Simulation summary

crystal; symmetry; system; theory; remark; result; experiment
VSTe; P3m1; at the lattice parameters of SnSTe; r2SCAN+D3(BJ); -; "density of states within about 0.2 eV of the Fermi level 0.816 states/eV per atom; spin polarisation near the Fermi level 65.69 %; largest spin moment on one atom 1.729 μB"; -
ScZrAl; I4mm; -; HSE12; -; "density of states within about 0.2 eV of the Fermi level 0.470 states/eV per atom; mean Fermi velocity 4.767 10⁵ m/s"; -
A15 Nb3In; -; (110) biaxial strain, ε = +1%; LDA; -; "density of states within about 0.2 eV of the Fermi level 1.467 states/eV per atom; mean in-plane stress, positive in tension 0.736 GPa"; -
MoNi6Zn; P4/mmm; on the lattice of MoPd6Zn; LDA; doubtful: the average over energy may be far from the value at the Fermi level itself, and can even change the other way; density of states within about 0.2 eV of the Fermi level 0.752 states/eV per atom; -
RhGa; Pm-3m; at the lattice parameters of CoGa; PBEsol; -; "density of states within about 0.2 eV of the Fermi level 0.310 states/eV per atom; mean Fermi velocity 5.756 10⁵ m/s; Drude plasma energy (mean over directions) 5.846 eV; resistivity times mean free path, ρλ (mean over directions) 12.86 10⁻¹⁶ Ω m²"; -
ScRh3B2; P6/mmm; at the lattice parameters of YRh3B2; HSE06; -; density of states within about 0.2 eV of the Fermi level 0.356 states/eV per atom; -
CaAlNbIr2; I-4m2; -; revTPSS; -; density of states within about 0.2 eV of the Fermi level 0.763 states/eV per atom; -
Au3Zn2; Immm; -; HSE12; -; density of states within about 0.2 eV of the Fermi level 0.190 states/eV per atom; -
ZrCuAl5; P4/mmm; -; rVV10; -; density of states within about 0.2 eV of the Fermi level 0.440 states/eV per atom; -
MgYInCu; F-43m; -; HSE03; -; "density of states within about 0.2 eV of the Fermi level 0.312 states/eV per atom; mean Fermi velocity 8.274 10⁵ m/s"; -
ordered TiS0.5SeTe0.5; P3m1; -; LDA (VWN); -; density of states within about 0.2 eV of the Fermi level 0.380 states/eV per atom; -
IrRhCuGa; F-43m; -; r2SCAN; -; "density of states within about 0.2 eV of the Fermi level 0.889 states/eV per atom; mean Fermi velocity 3.971 10⁵ m/s"; -
Ti3Te2; I4/mmm; at the lattice parameters of Hf3Te2; r2SCAN+D3(BJ); -; density of states within about 0.2 eV of the Fermi level 0.891 states/eV per atom; -
TaNb2C2; R-3m; -; BEEF-vdW; -; density of states within about 0.2 eV of the Fermi level 0.381 states/eV per atom; -
BiAuF6; Fm-3m; -; vdW-DF-C09; doubtful: a missing or small moment may come from starting with too little spin, or none; density of states within about 0.2 eV of the Fermi level 0.439 states/eV per atom; -
ordered W0.5Mo0.5Pt; P4/mmm; -; HSE06; -; "density of states within about 0.2 eV of the Fermi level 0.588 states/eV per atom; mean Fermi velocity 3.547 10⁵ m/s"; -
GaZn5; P-6m2; -; HSE06; -; density of states within about 0.2 eV of the Fermi level 0.194 states/eV per atom; -
MoPd4; R-3m; (0001) biaxial strain, ε = +0.75%; PBEsol; -; "density of states within about 0.2 eV of the Fermi level 1.286 states/eV per atom; energy relative to the unstrained cell 2.298 meV/atom; mean in-plane stress, positive in tension 3.183 GPa"; -
Zn3Ga2; P-3m1; -; HSE06; -; density of states within about 0.2 eV of the Fermi level 0.245 states/eV per atom; -
CuAl4; R-3m; -; AM05; -; density of states within about 0.2 eV of the Fermi level 0.378 states/eV per atom; -
PtInSi; F-43m; -; SG4; -; "density of states within about 0.2 eV of the Fermi level 0.343 states/eV per atom; mean Fermi velocity 9.270 10⁵ m/s; shear modulus (Hill average) 17.73 GPa; Young's modulus (Hill average) 50.91 GPa; elastic constant C11 164.6 GPa; elastic constant C12 116.1 GPa"; -
MgSc3Ru2; P4/mmm; -; PBEsol; -; "density of states within about 0.2 eV of the Fermi level 0.626 states/eV per atom; Drude plasma energy (mean over directions) 4.652 eV; Drude plasma energy (in the basal plane) 4.505 eV; Drude plasma energy (along c) 4.932 eV; resistivity times mean free path, ρλ (mean over directions) 12.09 10⁻¹⁶ Ω m²; resistivity times mean free path, ρλ (in the basal plane) 12.62 10⁻¹⁶ Ω m²"; -
Pt3ZnGa2; P4/mmm; -; r2SCAN+SOC; -; density of states within about 0.2 eV of the Fermi level 0.287 states/eV per atom; -
LiMgLaPd2; I-4m2; under uniaxial strain of +1.6% in the [100] direction, other dimensions fixed; OFR2; -; "density of states within about 0.2 eV of the Fermi level 0.484 states/eV per atom; energy relative to the unstrained cell 1.304 meV/atom; uniaxial stress, positive in tension 1.470 GPa"; -
Ca2RhGaN; P4/mmm; -; vdW-DF3-opt1; -; density of states within about 0.2 eV of the Fermi level 0.522 states/eV per atom; -
Ba2IrZnN; P4/mmm; uniaxial [110] strain of +1%; rev-vdW-DF2; -; "density of states within about 0.2 eV of the Fermi level 0.487 states/eV per atom; energy relative to the unstrained cell 0.233 meV/atom; uniaxial stress, positive in tension 0.299 GPa"; -
ordered Zr0.2Ti0.8C; I4/m; at the lattice parameters of TaTi4C5; MS-PBEl; -; density of states within about 0.2 eV of the Fermi level 0.130 states/eV per atom; -
Hf2Ti2O; P4/mmm; -; PBEsol; -; "density of states within about 0.2 eV of the Fermi level 0.861 states/eV per atom; shear modulus (Hill average) 76.94 GPa; Young's modulus (Hill average) 197.2 GPa; elastic constant C11 207.8 GPa; elastic constant C12 122.0 GPa; elastic constant C13 107.4 GPa"; -
iron monosilicide (FeSi); Pm-3m; (001) biaxial strain, ε = +2%; HISS; -; "density of states within about 0.2 eV of the Fermi level 0.046 states/eV per atom; energy relative to the unstrained cell 16.48 meV/atom; mean in-plane stress, positive in tension 13.22 GPa"; -
manganese aluminum (MnAl); Pm-3m; (111) biaxial strain, ε = +2%; PBEsol; -; "density of states within about 0.2 eV of the Fermi level 1.050 states/eV per atom; mean Fermi velocity 2.534 10⁵ m/s; spin polarisation near the Fermi level -81.33 %; largest spin moment on one atom 1.857 μB; energy relative to the unstrained cell 9.981 meV/atom; mean in-plane stress, positive in tension 6.348 GPa"; unstrained MnAl (τ, P4/mmm): ordered moment = 1.94 μB (for Mn)
Hf2ZrGa3; Cmmm; (001) biaxial strain, ε = +0.75%; rMS-RPBEl; -; "density of states within about 0.2 eV of the Fermi level 0.670 states/eV per atom; energy relative to the unstrained cell 1.220 meV/atom; mean in-plane stress, positive in tension 1.441 GPa"; -
kotulskite (palladium monotelluride); -; under uniaxial strain of +2.4% in the [1-100] direction, other dimensions fixed; r2SCAN+rVV10; -; "density of states within about 0.2 eV of the Fermi level 0.516 states/eV per atom; energy relative to the unstrained cell 5.140 meV/atom; uniaxial stress, positive in tension 3.154 GPa"; -